Computed values

bixbyite Dy2O3, As interstitial (As(i)), growth conditions chosen to minimise the dopant's formation energy, As chemical potential 0 eV referenced to the element
functional: r²SCAN with HSE06 band edges
remark: a lower state may be missing; an unsure finite-size correction; the guest's 4f shell is frozen; not checked against measurements
formation energy E_f of the defect with charge +5 for a Fermi level at the top of the valence band: -5.62 eV
formation energy E_f of the defect with charge +4 for a Fermi level at the top of the valence band: -4.37 eV
formation energy E_f of the defect with charge +3 for a Fermi level at the top of the valence band: -4.01 eV
formation energy with the Fermi level at midgap: 4.17 eV